DFT results

At the r2SCAN meta-GGA level, ZrV6Ge6 (P6/mmm) shows a ħω_p of 2.33 eV, a root-mean-square Fermi velocity of 2.69 ×10⁵ m/s, a bulk resistivity × electron mean free path of 27.0 ×10⁻¹⁶ Ω m², a smallest intraband plasma frequency of 2.13 eV, a largest intraband plasma frequency of 2.42 eV and a resistivity × MFP along the best axis of 24.9 ×10⁻¹⁶ Ω m².

According to r2SCAN meta-GGA, In6Ir4Ba (I-42m) has a reflectivity (450 nm) of 39 %, a reflectivity (550 nm) of 43 %, a reflectivity (633 nm) of 41 % and a reflectivity (650 nm) of 42 %.

At the r2SCAN meta-GGA level, Cu2Pd8Zr (C2/m) shows a bare conduction-electron plasma energy Ep of 3.42 eV, a smallest principal value of unscreened ħω_p of 3.22 eV, an energy of the lowest plasmon mode of 8.55 eV, a Q_LSP (−ε′/ε″) at 633 nm of 0.35, a solar absorptance of an opaque sample of 36 % and a visible light transmittance of a 10 nm film of 20 %.

According to r2SCAN meta-GGA, Al2PtPdSr (P4/nmm) has a reflectivity (450 nm) of 63 %, a reflectivity (550 nm) of 63 %, a reflectivity (633 nm) of 68 % and a reflectivity (650 nm) of 68 %.